ScPtCoCu (Pmmm) by PBEsol → crystal density 11.04 g/cm3, mean distance to the closest neighbouring atom 2.644 Å, lattice parameter a 3.705 Å, b-axis length 3.774 Å, lattice constant c 3.899 Å, Co-site bond length averaged over the 12 nearest neighbours 2.682 Å